| formula | system | method | transition level ε(0/−1) measured from the VBM [eV] |
|---|---|---|---|
| 2H-WSe2 | P–vacancy defect pair (P_Se–V_Se) | r2SCAN | 0.10 |